{"formula": "freestanding ZrO2 membrane with (110) faces and 8 cation layers, derived from the monoclinic P21/c polymorph", "case": "in-plane lattice relaxed, with areas as cut, bare", "xc": "r²SCAN+rVV10", "remark": "not checked against measurements", "average net cation charge from Bader analysis in cation layer 1 from the surface, mean of both surfaces [e]": 2.60, "average net cation charge from Bader analysis in cation layer 2 from the surface, mean of both surfaces [e]": 2.65, "average net cation charge from Bader analysis in cation layer 3 from the surface, mean of both surfaces [e]": 2.67, "average net cation charge from Bader analysis in cation layer 4 from the surface, mean of both surfaces [e]": 2.67}